formula, symmetry, case, theory, E_vac − E_VBM [eV]
K2AgCoH6, P-3m1, "(11-20) surface, 8.4 Å film", r2SCAN meta-GGA, 3.76
Zn2CdMgSe4, No. 8, "(010) surface plane, 8.2 Å thick film", DFT-LDA, 5.91
TlHgCl, No. 129, "(100) surface plane, 10.9 Å thick film", TASK, 5.18
NiRb3O2, -, "slab model of the (100) surface, around 9 Å in thickness", HSE06 hybrid DFT, 2.11
ScRbCs2F6, No. 225, "(110) surface plane, 9.9 Å thick film", HISS+SOC, 9.49
HfMg2O4, No. 12, "(100) surface plane, 15.8 Å thick film", DFT-LDA, 6.45
RhLiNa2H6, No. 225, "(110) surface plane, 10.2 Å thick film", MS-B86bl, 5.51
HoOH, F-43m, "(110) surface, 3.7 Å film", BEEF-vdW, 4.80